Calculated properties

When the reaction [C4H9O3P]H* + HfCl4 → [C4H9O3P]HfCl3* + HCl at a full inhibitor layer of butylphosphonic acid (bound by BuPO3H2 → PC4H10O3* + ½ H2; 5.9 per nm²), less one molecule per cell, on bare Mo(110) (1.54 nm² cell, gas at 10 Pa) is calculated with transition-state theory on optB88-vdW//r²SCAN+rVV10 (remark: not checked against measurements; a higher saddle may lie on the way; a lower path may exist; the reference layer relaxed to a lower form; with estimated vibrations), the Arrhenius activation energy of the reaction from the adsorbed state at 250 °C is 2.39 eV, the log10(k/s⁻¹) from the adsorbed state at 250 °C is -10.6 and the log10 of the reactive sticking probability at 250 °C is -23.0.
We ran r²SCAN+rVV10 on Ca-substituted polar orthorhombic ZrO2 with Ca on 3.12% of cation sites and 1.56% of the O sites vacant to compensate it ((111) film with εxx = εyy = +3% in the film plane, one Zr31CaO63 SQS supercell, homogeneous reversal, former spacer layers carrying the polarization afterwards and former polar layers acting as spacers) (remark: this method missed its lab check; real films switch at far lower fields) and found that its intrinsic coercive field from the maximum slope of the switching path, forward is 5.3 MV/cm and its theoretical intrinsic coercivity from the steepest slope of the polarization-reversal path, backward is 5.4 MV/cm.
We ran optB88-vdW//rev-vdW-DF2 on Al(CH2CHCH2)Cl* dissociation into AlCl* and CH2CHCH2* on the Al/Co-terminated CoAl(110) surface (remark: the same calculation in rev-vdW-DF2 missed its lab check) and found that its activation energy from the adsorbed reactant is 0.15 eV.
When the gas-phase ion-pair dissociation e⁻ + WO2Br → WOBr⁺ + O⁻ + e⁻ is calculated with CCSD(T)//ωB97X-D3(BJ) (remark: not checked against measurements; some of this molecule's thresholds have a large triples correction), the reaction threshold energy from thermochemistry at 0 K is 14.11 eV.